How well do first-principles methods describe C14 YbOs2?

Lattice constant c: calculated: DFT-r2SCAN 8.69 Å | expt.: 8.69 Å (MgZn2 type (C14))
Lattice constant a: calculated: DFT-r2SCAN 5.27 Å | expt.: 5.268 Å (MgZn2 type (C14))